Computed values

We ran ωB97M-V/SMD//B3LYP-D4 on the fourth transition state in the aqueous cleavage of the Si-O bond of Si(OH)3-OAl(OH)2(H2O) (a cluster model of a silicate of Al) by water (helped by H3PO4) (3 further explicit waters, etchant at 1 mol/L, associative path; at this point: Si-O breaks) and found that its Wiberg index of the scissile Si–O bond to the leaving group is 0.22, its IAO-derived charge of the silicon center is 1.90 e and its IAO charge q(O) of the leaving atom is -0.91 e.
We ran ωB97M-V/SMD//B3LYP-D4 on the third transition state in the aqueous cleavage of the Si-O bond of Si(CH=CH2)(OH)2-OSiH3 (a cluster model of a low-k film or a silane's monolayer) by HF with H3O⁺ (3 further explicit waters, etchant at 1 mol/L, its parts already together, associative path; at this point: Si-O breaks) and found that its Wiberg index of the scissile Si–O bond to the leaving group is 0.16, its IAO-derived charge of the silicon center is 1.85 e and its IAO charge q(O) of the leaving atom is -0.87 e.
We ran ωB97M-V/SMD//B3LYP-D4 on the second transition state in the aqueous cleavage of the Si-O bond of SiF3-OB(OH)2 (a cluster model of borosilicate glass) by acid hydrolysis with H3O⁺ (3 further explicit waters, etchant at 1 mol/L, associative path; at this point: Si-O forms) and found that its Wiberg index of the scissile Si–O bond to the leaving group is 0.66, its IAO-derived charge of the silicon center is 2.05 e, its IAO charge q(O) of the leaving atom is -0.87 e and its Si-O Wiberg bond order (forming bond) is 0.05.
We ran ωB97M-V/SMD//B3LYP-D4 on the first transition state in the aqueous cleavage of the Si-O bond of Si(OH)2F-OSiH3 (a cluster model of SiO2) by water (helped by H2SO4) (3 further explicit waters, etchant at 1 mol/L, its parts already together, associative path; at this point: Si-O forms) and found that its Wiberg index of the scissile Si–O bond to the leaving group is 0.73, its IAO-derived charge of the silicon center is 1.97 e, its IAO charge q(O) of the leaving atom is -1.02 e and its Si-O Wiberg bond order (forming bond) is 0.19.
We ran ωB97M-V/SMD//B3LYP-D4 on the first intermediate in the aqueous cleavage of the Si-O bond of SiF3-OH by water (3 further explicit waters, in pure water, associative path; at this point: adduct) and found that its Wiberg index of the scissile Si–O bond to the leaving group is 0.73, its IAO-derived charge of the silicon center is 2.03 e and its IAO charge q(O) of the leaving atom is -0.92 e.
We ran ωB97M-V/SMD//B3LYP-D4 on the TS1 structure on the aqueous-phase pathway for Si–O scission of Si(OSiH<sub>3</sub>)<sub>3</sub>-OH (a molecular model of SiO<sub>2</sub>) by the H<sub>2</sub>F<sub>3</sub>⁻ anion (3 further explicit waters, etchant at 1 mol/L, associative path; at this point: Si-F forms and H transfer) and found that its Wiberg index of the scissile Si–O bond to the leaving group is 0.57, its IAO-derived charge of the silicon center is 1.91 e, its IAO charge q(O) of the leaving atom is -0.79 e and its Si-F Wiberg bond order (forming bond) is 0.20.
We ran ωB97M-V/SMD//B3LYP-D4 on the transition state in the aqueous cleavage of the Si-O bond of Si(CH3)3-OSi(OH)3 (a cluster model of a silylated oxide or low-k film) by H2PO4⁻ (3 further explicit waters, etchant at 1 mol/L, direct path with no adduct; at this point: Si-O forms and Si-O breaks) and found that its Wiberg index of the scissile Si–O bond to the leaving group is 0.14, its IAO-derived charge of the silicon center is 1.52 e, its IAO charge q(O) of the leaving atom is -1.08 e and its Si-O Wiberg bond order (forming bond) is 0.53.
When aqueous Si(C(CH3)3)(OH)2-OSiH3 (initial state, bond at the dash not yet attacked) is calculated with ωB97M-V/SMD//B3LYP-D4, the Wiberg index of the scissile Si–O bond to the leaving group is 0.73, the IAO-derived charge of the silicon center is 1.82 e, the IAO charge q(O) of the leaving atom is -1.01 e, the E<sub>HOMO</sub> is -9.953 eV and the ε<sub>LUMO</sub> (orbital may be diffuse) is 0.786 eV.
When the second transition state in the aqueous cleavage of the Si-O bond of Si(OH)2-O in the ring Si(OH)2O(SiH2O) (a cluster model of strained SiO2) by acid hydrolysis with H3O⁺ (3 further explicit waters, etchant at 1 mol/L, associative path; at this point: H transfer) is calculated with ωB97M-V/SMD//B3LYP-D4, the Wiberg index of the scissile Si–O bond to the leaving group is 0.67, the IAO-derived charge of the silicon center is 1.88 e and the IAO charge q(O) of the leaving atom is -1.04 e.
We ran ωB97M-V/SMD//B3LYP-D4 on the first transition state in the aqueous cleavage of the Si-O bond of Si(OH)3-OSiH3 (a cluster model of SiO2) by water (helped by F⁻) (3 further explicit waters, etchant at 1 mol/L, associative path; at this point: Si-O forms and H transfer) and found that its Wiberg index of the scissile Si–O bond to the leaving group is 0.63, its IAO-derived charge of the silicon center is 1.89 e, its IAO charge q(O) of the leaving atom is -1.02 e and its Si-O Wiberg bond order (forming bond) is 0.23.
We ran ωB97M-V/SMD//B3LYP-D4 on the second transition state in the aqueous cleavage of the Si-O bond of Si(CH3)2(OH)-OSiH3 (a cluster model of a low-k organosilicate) by HF2⁻ (3 further explicit waters, etchant at 1 mol/L, associative path; at this point: Si-O breaks and H transfer) and found that its Wiberg index of the scissile Si–O bond to the leaving group is 0.30, its IAO-derived charge of the silicon center is 1.71 e and its IAO charge q(O) of the leaving atom is -0.94 e.
When the second transition state for NH<sub>3</sub>-assisted hydrolysis of the Si–O bond in the SiO<sub>2</sub> cluster model SiF<sub>3</sub>-OSiH<sub>3</sub> in aqueous solution (3 further explicit waters, etchant at 1 mol/L, associative path; at this point: 2 H transfers) is calculated with ωB97M-V/SMD//B3LYP-D4, the Wiberg index of the scissile Si–O bond to the leaving group is 0.69, the IAO-derived charge of the silicon center is 2.02 e and the IAO charge q(O) of the leaving atom is -1.03 e.